crystal	space group	theory	result
MnCo$_3$Pt$_{12}$	P4/mmm	r2SCAN	energy above the hull (EAH) 3 meV per atom
TlIn$_2$NpI$_6$	R3	r2SCAN+rVV10	energy above the hull (EAH) 69 meV per atom
LuNb6Cl18	R-3	r2SCAN+rVV10	energy above the hull (EAH) 0.0 meV per atom; atomisation energy per atom 4.54 eV per atom
ZrNb3Mn8	Cm	r2SCAN	energy above the hull (EAH) 28 meV per atom
Ta$_2$Mn$_3$Fe	P6$_3$/mmc	r2SCAN	energy above the hull (EAH) 24 meV per atom
In$_5$Sn$_3$	P4/mmm	r2SCAN	energy above the hull (EAH) 98 meV per atom
Ca$_5$Ge$_2$Bi	I4/mcm	r2SCAN	energy above the hull (EAH) 0.0 meV per atom; atomisation energy per atom 3.42 eV per atom; formation enthalpy with spin-orbit coupling -0.857 eV per atom
Sm$_2$Tl	Pmmn	r2SCAN	energy above the hull (EAH) 5 meV per atom; formation enthalpy with spin-orbit coupling -0.425 eV per atom
cubic MnRb₃H₆	Fm3̄m	r2SCAN	energy above the hull (EAH) 19 meV per atom
Ra$_2$BiF$_8$	Imm2	r2SCAN	energy above the hull (EAH) 12 meV per atom; atomisation energy per atom 4.37 eV per atom; crystallographic density D$_x$ 7.50 g cm⁻³; formation enthalpy with spin-orbit coupling -3.207 eV per atom
In5Bi	R32	r2SCAN	energy above the hull (EAH) 82 meV per atom
Sr$_5$In$_2$N$_4$	Cmce	r2SCAN	energy above the hull (EAH) 0.0 meV per atom; atomisation energy per atom 3.67 eV per atom; density of states at the Fermi level 0.17 per eV per atom; γ$_{band}$ 4.4 mJ/(mol K²)